MgZrIrCo (F4̄3m) was studied in MACE-MPA-0 (machine-learned potential), where its lowest optical phonon frequency at Γ (imaginary shown as negative) equals 164.8 cm^-1.
Within HSE, antiperovskite La3AlN (Pm-3m) is found to have a lowest optical phonon frequency at Γ (imaginary shown as negative) of 82.44 cm^-1.
NaScS₂ (R3m) was studied in PET-OMat-S (machine-learned potential), where its lowest optical phonon frequency at Γ (imaginary shown as negative) equals 115.8 cm^-1.
α-VIr (Cmmm) (-0.5% uniaxial strain along [100]) was studied in HSE, where its lowest optical phonon frequency at Γ (imaginary shown as negative) equals 130.2 cm^-1.
Within PET-OMAD-S (machine-learned potential), LaAg₂ (I4/mmm) is found to have a lowest optical phonon frequency at Γ (imaginary shown as negative) of 100.7 cm^-1.
NiAs-type SnCu (P6₃/mmc) was studied in DFT-LDA, where its lowest optical phonon frequency at Γ (imaginary shown as negative) equals 116.2 cm^-1.
Within PET-OMAD-S (machine-learned potential), HfSi2GeO8 (Cmm2) is found to have a lowest optical phonon frequency at Γ (imaginary shown as negative) of 46.66 cm^-1.
Within HSE, Sr2BiCl2 (I4/mmm) is found to have a lowest optical phonon frequency at Γ (imaginary shown as negative) of 38.88 cm^-1.
Within HSE, Au₂Cu₃ (I4/mmm) is found to have a lowest optical phonon frequency at Γ (imaginary shown as negative) of 78.36 cm^-1.
Within r²SCAN, TaNi₅ (Cmmm) is found to have a lowest optical phonon frequency at Γ (imaginary shown as negative) of 150.5 cm^-1.
Within GGA-PBEsol, VMoIrCu (Pmmm) is found to have a lowest optical phonon frequency at Γ (imaginary shown as negative) of 130.0 cm^-1, a dimensionless electron–phonon coupling λ_el-ph of 0.522 and a 300 K electron mean free path of 5.439 nm.
Ir₂RhCu (P4mm) was studied in PET-OMat-S (machine-learned potential), where its lowest optical phonon frequency at Γ (imaginary shown as negative) equals 119.6 cm^-1.
Within GGA-PBEsol, Sr₃SSe₂ (P3̄m1) (external pressure of 0.5 GPa) is found to have a lowest optical phonon frequency at Γ (imaginary shown as negative) of 81.81 cm^-1, a mean electronic dielectric constant ε_∞ of 5.250, an orientationally averaged refractive index in the long-wavelength limit of 2.291 and a refractive index difference n_e − n_o of -0.004.
Sn₂BiSbSe₅ (R3m) was studied in rVV10, where its lowest optical phonon frequency at Γ (imaginary shown as negative) equals 22.90 cm^-1.
Within r²SCAN, orthorhombic PtSi (Pnma) is found to have a lowest optical phonon frequency at Γ (imaginary shown as negative) of -28.73 cm^-1.
Fe₃Al (triiron aluminide) (Fm3̄m) (-1% (001) biaxial strain) was studied in HSE (remark: doubtful: the run may have ended in a false, metastable or unconverged electronic or spin state), where its lowest optical phonon frequency at Γ (imaginary shown as negative) equals 163.1 cm^-1.
ZnGaAlS₄ (I4̄) was studied in r²SCAN, where its lowest optical phonon frequency at Γ (imaginary shown as negative) equals 110.9 cm^-1, its average lattice thermal conductivity at 300 K equals 13.44 W/m-K, its in-plane (⊥ c) lattice thermal conductivity at 300 K equals 12.13 W/m-K, its c-axis lattice thermal conductivity at 300 K equals 16.04 W/m-K and its average κ_L at 300 K (isotopically pure) equals 13.82 W/m-K.
ZrZnGa (F4̄3m) was studied in GGA-PBEsol, where its lowest optical phonon frequency at Γ (imaginary shown as negative) equals 178.2 cm^-1.
In₂Al₂PAs₃ (P3m1) (-1.2% (101̄0) biaxial strain) was studied in HSE, where its lowest optical phonon frequency at Γ (imaginary shown as negative) equals 42.46 cm^-1.
Within SevenNet-0 (machine-learned potential), AgNiP (P6̄m2) (remark: doubtful: it relaxed to a cell whose proportions differ from the given one's by over 8%) is found to have a lowest optical phonon frequency at Γ (imaginary shown as negative) of 51.98 cm^-1.
HfZr4Au (P4/mmm) was studied in GGA-PBEsol, where its lowest optical phonon frequency at Γ (imaginary shown as negative) equals 53.09 cm^-1.
Within PET-OMat-S (machine-learned potential), TiMo₂Al₉ (Fmmm) is found to have a lowest optical phonon frequency at Γ (imaginary shown as negative) of 70.20 cm^-1.
Within MACE-MPA-0 (machine-learned potential), Fe₇Al₂ (P3̄m1) (+1.2% (0001) biaxial strain) is found to have a lowest optical phonon frequency at Γ (imaginary shown as negative) of 120.0 cm^-1.
V₄FeW₃ (Im3̄m) (+3.6% shear, axes [110] and [001]) was studied in PET-OMAD-S (machine-learned potential), where its lowest optical phonon frequency at Γ (imaginary shown as negative) equals 136.2 cm^-1.